First-principles data

Q: What does r²SCAN+rVV10 give for Er5Sb3 [P6_3/mcm, No. 193] (remark: metallic, and in good metals electrons carry most of the heat)?
A: The Pugh ratio (K/G) is 1.78, the longitudinal wave velocity is 3.76 km s⁻¹, the transverse speed of sound is 2.13 km s⁻¹, the mean sound velocity vm is 2.37 km s⁻¹, the Debye temperature is 238 K and the κL,min is 0.51 W/(m·K).